First-principles data

1. SiH3(NMe2) adsorbed on bare θ-TaN(0001), ending in Ta, adsorbed as the whole molecule, 1.12 per square nanometre: rev-vdW-DF2 (remark: the same calculation in r2SCAN+rVV10 missed its lab check; the surface is metastable, as it has a lower form; at best metastable, as a reacted form is lower in r2SCAN+rVV10) adsorbate binding energy E_b (more negative = stronger binding) -3.51 eV
2. SiCl3N(C(CH3)(NCH3))(CH3) adsorbate on the Ni-terminated δ-Ni2Si(100) slab (bulk lattice constants b < a < c): optB88-vdW//rev-vdW-DF2 (remark: the same calculation in rev-vdW-DF2 missed its lab check; a lower, chelated state may have been missed; some starts fell apart, so it may be short-lived) adsorption energy ΔE_ads (exothermic negative) -1.58 eV, E_form relative to CH4, NH3, SiH4, HCl and H2 gases -0.27 eV
3. C2H2 adsorbed on the W (110) facet: RPBE//rev-vdW-DF2 (remark: the same calculation in rev-vdW-DF2 missed its lab check) adsorption energy ΔE_ads (exothermic negative) -3.84 eV, formation energy referenced to gas-phase CH4 and H2 0.69 eV
4. atomic nitrogen on the bare Ta(110) surface, θ = 0.81 nm⁻²: r2SCAN+rVV10 (remark: this method missed its lab check) adsorbate binding energy E_b (more negative = stronger binding) -8.27 eV, adsorption energy per half N2 molecule consumed, free N2 as reference -3.48 eV